Task: estimate the hybrid DFT (HSE06) result for substitutional F on the C site next to substitutional N on the C site in 4H-SiC (4H polytype, charge +1, spin 1/2, on the hexagonal site of C and the quasi-cubic site of C, about C1 symmetry, nucleus: Si with 3 C at 1.86 to 1.90 Å, with the most spin) (remark: this charge is never the stable one; the isotropic part lacks core polarization).
Answer: isotropic ²⁹Si hyperfine coupling a -409 MHz and axial ²⁹Si hyperfine coupling b (A∥ = a + 2b) -53.2 MHz

Task: estimate the DD-PBE0 on HSE06 geometries result for substitutional C on the O site next to the F interstitial in alpha-quartz SiO$_2$ (charge 0, spin 1/2, about C1 symmetry, nucleus: Si with 3 O at 1.61 Å and 1 C at 1.82 Å, 1.82 Å from the atom with the most spin, mean of 2 alike) (remark: the isotropic part lacks core polarization).
Answer: isotropic ²⁹Si hyperfine coupling a 54.1 MHz and axial ²⁹Si hyperfine coupling b (A∥ = a + 2b) -2.09 MHz